Calculated properties

SrRhGa (P4/nmm), (100) surface, 8.7 Å film
functional: r2SCAN
E_surf: 1.01 J/m^2

La5Ru2Ga (Fmmm), Pb_Ga defect, 1 in 4
functional: rev-vdW-DF2
remark: doubtful: it includes the strain energy of another functional's geometry
ΔE_sub: -0.18 eV

InAl3O6 (Cm)
functional: PBEsol
conduction-band effective mass: 0.32 m₀

TlGeSbBr6 (P312), neutral Br vacancy, 27-atom cell
functional: GW (G₀W₀@r²SCAN)
calculated HOMO-LUMO gap: 1.822 eV

SrZn2P2 (I4/mmm), Cu_Zn defect, 1 in 10
functional: r2SCAN
calculated HOMO-LUMO gap: 0.000 eV

Y2Ag2Ga3 (C2/m)
functional: r²SCAN+D3(BJ)-ATM+SOC
average DOS within approximately ±0.4 eV of the Fermi level: 0.420 states/eV per atom

Al3NiTe4Br4 (P1)
functional: HSE06+D3(BJ)
total magnetic moment per atom: 0.08 μB/atom

Ba2GaBi5 (I4mm), Sb substituting for Bi (12-fold site), 1 in 20
functional: HSE06
remark: doubtful
average DOS within approximately ±0.4 eV of the Fermi level: 0.388 states/eV per atom

Ba2ZnO3 (C2/c), Pt_Zn defect, 1 in 4
functional: OFR2
remark: doubtful: it includes the strain energy of another functional's geometry
ΔE_sub: 3.14 eV

ScCr6Ge6 (P6/mmm), (10-11) surface, 7.6 Å film
functional: r²SCAN+rVV10
remark: doubtful: the cells may be in different spin or electronic states, so their differences needn't come from the stated change
work function Φ: 4.64 eV

Ti2Ta2C3 (P-1)
functional: r2SCAN
average DOS within approximately ±0.4 eV of the Fermi level: 0.328 states/eV per atom

HfPd5Cu2 (I4/mmm), (100) surface plane, 8.0 Å film
functional: HSE06
average DOS within approximately ±0.2 eV of the Fermi level: 0.146 states/eV per atom